Simulation summary

interstitial H near the interface of SiO2 on GaN(1-100), 3.5 Å into the amorphous SiO2 from interface 2, bonded to 1 O at charge +1, bonded to 1 Si at charge -1 by TASK (remark: one site in one model; shallow levels aren't counted; its depth differs with its charge) -> stable charge with the Fermi level at the VBM of GaN 1 e, stable charge with the Fermi level at the CBM of GaN -1 e
V_O + H near the Al2O3/GaN(0001) interface, 1.1 Å into amorphous Al2O3 from interface 1 (Ga face, (0001), of GaN) by DFT-HSE06 (remark: one site in one model; shallow levels aren't counted; the passivant doesn't stay bonded at the defect; includes a wider rearrangement of the stack) -> stable charge with the Fermi level at the VBM of GaN 3 e, stable charge with the Fermi level at the CBM of GaN 1 e
Si_N substitutional defect near the Si3N4/GaN interface, polar-face model, 3.9 Å from the Si3N4/Ga-face GaN(0001) interface (interface 1), on the GaN side by DFT-HSE06 (remark: one site in one model; shallow levels aren't counted; includes a wider rearrangement of the stack) -> stable charge with the Fermi level at the VBM of GaN 3 e, stable charge with the Fermi level at the CBM of GaN -1 e